DFT results

Task: estimate the PBE result for trigonal Ag4Hg2Cl5Br (space group No. 156) (on the lattice of Au2Ag4Cl5Br) (remark: doubtful: the gap is so narrow that the bands may be inverted).
Answer: electron effective mass 0.42 mₑ

Q: What does LDA give for monoclinic Ge4SSe3 (space group No. 6) (-1% uniaxial strain along [001])?
A: The electron effective mass is 0.22 mₑ.